{"compound": "amorphous InGaZnO4 of low density (5.24 g/cm³)", "system": "O atom (bonded to 2 In and 1 Ga at 1.87 to 2.13 Å), defect-free, quenched sample 7", "method": "LAK on r2SCAN geometries", "remark": "such values missed their lab check; a learned potential made the glass", "¹⁷O quadrupole coupling constant (C_Q) [MHz]": 3.08}